Calculations on K₄BaSi₃O₉ [No. 40] with r²SCAN yield a frequency of the strongest IR mode of 1019 cm^-1, an integrated intensity of the strongest infrared absorption band of 1268 km/mol, a total IR intensity of 9702 km/mol and a largest ω_LO among the polar modes of 1082 cm^-1.

Calculations on Li₂AgSb [No. 216] with r²SCAN yield a frequency of the strongest IR mode of 193 cm^-1, an integrated intensity of the strongest infrared absorption band of 1413 km/mol, a total IR intensity of 1631 km/mol and a largest ω_LO among the polar modes of 305 cm^-1.

Calculations on Ca₄Ti₃SnSi₄O₂₀ [No. 2] with r²SCAN yield a frequency of the strongest IR mode of 844 cm^-1, an integrated intensity of the strongest infrared absorption band of 4254 km/mol, a total IR intensity of 37642 km/mol and a largest ω_LO among the polar modes of 1014 cm^-1.

Calculations on monoclinic lanthanum orthoniobate with r²SCAN yield a frequency of the strongest IR mode of 596 cm^-1, an integrated intensity of the strongest infrared absorption band of 1719 km/mol, a total IR intensity of 6780 km/mol and a largest ω_LO among the polar modes of 827 cm^-1.